formula  symmetry  case  theory  VBM depth below vacuum [eV]
Cs<sub>2</sub>PoI<sub>6</sub>(111) surface  Fm-3m, cubic  6.8 Å film  TM  5.9
Ge<sub>2</sub>PtS<sub>2</sub>Te<sub>2</sub>  C2/m, monoclinic  nanosheet, 2 layers  r2SCAN+D3(BJ)  5.8
YCuS<sub>2</sub>(11-20) surface  P3m1, trigonal  5.8 Å film  DFT-r2SCAN  4.6
MgPb<sub>3</sub>S<sub>4</sub>(11-20) surface  R-3m, rhombohedral  6.1 Å film  DFT (LDA)  4.9